Calculated properties

HSE06 on r2SCAN+rVV10 geometries run on AbA/CaC/AbA/BcB-stacked 4-layer MoS₂, stacking sequence read from the bottom up, capital letters denote anions (remark: not checked against measurements) finished: fraction of the CBM probability density in layer 1 from the bottom = 0.00 %, fraction of the CBM probability density in layer 2 from the bottom = 100 %, fraction of the CBM probability density in layer 3 from the bottom = 0.00 %, fraction of the CBM probability density in layer 4 from the bottom = 0.00 %
r2SCAN+rVV10 run on 4-layer stack of H-MoTe2 in AbA BcB AbA BaB stacking, stacking sequence read from the bottom up, capital letters denote anions (remark: not checked against measurements) finished: fraction of the CBM probability density in layer 1 from the bottom = 9 %, fraction of the CBM probability density in layer 2 from the bottom = 22 %, fraction of the CBM probability density in layer 3 from the bottom = 44 %, fraction of the CBM probability density in layer 4 from the bottom = 24 %
HSE06 on r2SCAN+rVV10 geometries run on a 4-layer stack of BN in Ab Ba Ab Ba stacking, sites lettered from the bottom, anions in capitals (remark: not checked against measurements) finished: fraction of the CBM probability density in layer 1 from the bottom = 12 %, fraction of the CBM probability density in layer 2 from the bottom = 38 %, fraction of the CBM probability density in layer 3 from the bottom = 38 %, fraction of the CBM probability density in layer 4 from the bottom = 12 %